Computed values

monoclinic Ga2O3, pair made of a C-on-O substitution and a Fe-on-Ga substitution (C_O–Fe_Ga), charge +3, spin 2, on the Ga site with 6 O at a mean 2.00 Å and the O site with 3 Ga at a mean 1.87 Å, about Cs symmetry, nucleus: Ga with 4 O at 1.79 to 1.92 Å, 2.8 Å from the atom with the most spin, mean of 2 alike by r2SCAN on HSE06 geometries (remark: the isotropic part lacks core polarization; in a test radical the isotropic part was over 25% off the all-electron value) => isotropic ⁶⁹Ga hyperfine coupling a 1.27 MHz, axial ⁶⁹Ga hyperfine coupling b (A∥ = a + 2b) 0.71 MHz
unsupported 6-cation-layer ZrO2 (-111) slab cleaved from the monoclinic P21/c phase, 2 Zr replaced by In in the middle of the film, with 1 O vacancy, per 44 Å² cell, no adsorbates by LDA on r2SCAN+rVV10 geometries (remark: not checked against measurements) => solution energy (taking up bixbyite In2O3 and giving off monoclinic ZrO2) 1.051 eV per In, magnitude of the change on doping in the vacuum-level step 0.12 eV
bilayer of ZrSSe (S-Zr-Se from the bottom) midway between AbC AcB and AbC BaC stacking, anion positions in capital letters, lowest atomic plane first by DFT-LDA (remark: not checked against measurements) => energy relative to AbC AcB stacking 8.49 meV per unit cell, interlayer spacing between the facing atomic planes 2.979 Å, electrostatic potential step (vacuum above minus below) -124.9 mV
amorphous Ga-Zn-O with Ga:Zn = 1:2, Ga atom (neighbours O at 1.87, 1.89 and 1.91 Å; H at 1.52 Å; nearest metal Zn at 2.87 Å; 1.52 Å from the defect) at interstitial H (charge -1; as H on metal; nearest metals Ga at 1.5 Å, Ga at 2.6 Å, Zn at 2.9 Å, Zn at 3.0 Å and Ga at 3.1 Å) by HSE06 ΔSCF on r2SCAN geometries (remark: not checked against measurements; a learned potential made the glass; usually not the lowest form at this charge; includes a lasting rearrangement of the glass; without the cell's charged background, about 0.2 eV higher per unit of positive charge) => core-level Ga 2p binding-energy shift (relative to its element's mean in the defect-free film) -0.18 eV
intact Si–N bond near the interface between Si4O5N2 and Si(001), 0.9 Å into the Si from interface 1, total charge 0, reaction: Si-N + H2 → Si-H + H-N by RPBE (remark: one path at one site in one model; not checked against measurements) => energy of the initial state relative to the neutral site alone and H2 in the gas 1.89 eV, energy of the transition state relative to the neutral site alone and H2 in the gas 3.20 eV, energy of the final state relative to the neutral site alone and H2 in the gas 1.31 eV
fluorine diffusing along a symmetric Σ3 (112)[1-10] tilt boundary in FCC iridium by DFT (PBEsol) (remark: the same calculation in r2SCAN missed its lab check) => migration barrier of the pair of substitutional F and a vacancy on Ir sites (along [1-10]) 1.74 eV, migration barrier of the pair of substitutional F and a vacancy on Ir sites (along [11-1]) 2.20 eV, migration barrier of the interstitial F (along [1-10]) 0.73 eV, migration barrier of the interstitial F (along [11-1]) 2.73 eV
gaseous Hf(vinyl)(NMe2)3, name: tris(dimethylamido)(vinyl)hafnium by ωB97M-V without VV10//ωB97X-D3(BJ) (remark: not checked against measurements) => mean static electronic polarizability 25.8 Å³
baddeleyite-type HfO2, pair made of a Ta-on-Hf substitution and a Zr-on-Hf substitution (Ta_Hf–Zr_Hf), charge -1, spin 1, about C1 symmetry, nucleus: Zr with 7 O at 2.06 to 2.29 Å, part of the defect, 3.33 Å from the atom with the most spin by HSE06 hybrid DFT (remark: hardly checked against measurements for such a metal; the isotropic part is numerically unsure by about 3 MHz; the isotropic part lacks core polarization) => principal ⁹¹Zr hyperfine value (smallest in size) 1.86 MHz, principal ⁹¹Zr hyperfine value (middle in size) 3.59 MHz, principal ⁹¹Zr hyperfine value (largest in size) 5.39 MHz
substrate-free 1L 2H-WS2 with one Zn adatom by HSE06 hybrid DFT (remark: not checked against measurements) => formation energy when neutral (from hcp Zn) 1.16 eV
rutile TiO2 in No. 136, pair made of a Ga-on-Ti substitution and a vacancy on the O sublattice (Ga_Ti–V_O), charge 0, spin 1/2, about C1 symmetry, nucleus: O with 3 Ti at 1.84 to 2.02 Å, 2.02 Å from the atom with the most spin by r2SCAN on HSE06 geometries (remark: the defect's images may have set the spin's place; in a test radical the isotropic part was over 25% off the all-electron value) => isotropic ¹⁷O hyperfine coupling a 4.02 MHz, axial ¹⁷O hyperfine coupling b (A∥ = a + 2b) -2.16 MHz
reaction Sc(CH3C(O)CHC(CH2)O)(acac)* → Sc(acac)* + CH3C(O)CHC(CH2)O* on Sc/Si-terminated ScSi(010) (axes c < a < b), acac: acetylacetonate by RPBE//rev-vdW-DF2 (remark: this method puts whole depositions too far uphill) => reaction energy (each species adsorbed separately) 1.51 eV
amorphous InGaZnO4, O atom (bonded to 1 In, 2 Ga and 1 Zn; 3.59 Å from the defect) at interstitial H (charge -1; as H on metal; nearest metals Ga at 1.7 Å, Zn at 1.7 Å, Zn at 2.7 Å, Ga at 3.3 Å and Ga at 3.3 Å) by r2SCAN meta-GGA (remark: not checked against measurements; a learned potential made the glass; usually not the lowest form at this charge; includes a lasting rearrangement of the glass; without the cell's charged background, about 0.2 eV higher per unit of positive charge; with the core hole its sign may differ) => initial-state O 1s binding-energy shift (relative to its element's mean in the defect-free film) 0.41 eV, initial-state O 1s binding-energy shift (relative to the same atom without the defect) 0.12 eV
near-interfacial V_O defect containing 2 added F atoms, a-HfO2 on a-SiO2, 2.0 Å from interface 1 on the amorphous HfO2 side by HSE06 hybrid DFT (remark: one site in one model; not checked against measurements) => binding energy (positive if bound) relative to 2 free F atoms (charge 0 before and after) 11.90 eV, binding energy (positive if bound) relative to 2 free F atoms (Fermi level at the CBM of amorphous HfO2) 10.28 eV
GaAs(100)-(2×2), ending in As-S pairs, recoil ejection of S from the surface, kick along the outward normal to S, 2 S-Ga and 1 S-As bonds to the surface, 0.35 Å below the highest atom, 1.28 nm² cell at 0 K, one trajectory at 7.263 eV recoil by r2SCAN molecular dynamics => rise of the S (at 93.7 fs) 3.55 Å, rise of the S (at 117.76 fs) 4.04 Å, rise of the S (at 142.9 fs) 4.50 Å
bixbyite In2O3, As-on-O substitution (As_O), overall spin moment 0 μB when the defect charge is +3, 1 μB when it is +2, metastable arrangement when it is +3 by DD-r2SCAN (remark: it has rearranged away from the named sites; a lower electronic state was found; one charge is never the lowest (negative U); one vibration describes it poorly; from an extrapolated curve; such barriers missed their lab check, and real ones can be far lower) => classical capture barrier from the configuration-coordinate curves (electron capture at charge +3) 0.29 eV, Marcus capture barrier (electron capture at charge +3) 0.16 eV
W2C (tungsten carbide) in No. 162, vacancy-mediated migration of Na, substituting for W, as a complex with a vacant W site by r2SCAN meta-GGA (remark: not checked against measurements) => solute-vacancy binding energy (positive if they attract) 0.42 eV